DFT results

When BaPd4As4 (space group I422) is calculated with r2SCAN meta-GGA, the energy of formation is -0.5 eV per atom.
When CdHgTe$_{2}$ (space group P-4m2, No. 115) is calculated with DFT (PBE), the energy of formation is -0.3 eV per atom.
When Fe$_{4}$Sb$_{3}$Ti$_{3}$ (space group P3m1, No. 156) is calculated with r2SCAN meta-GGA, the energy of formation is -0.3 eV per atom.
When Ag$_{5}$Li$_{2}$Ti$_{3}$ (space group P4/nmm, No. 129) is calculated with DFT (PBEsol), the energy of formation is -0.1 eV per atom.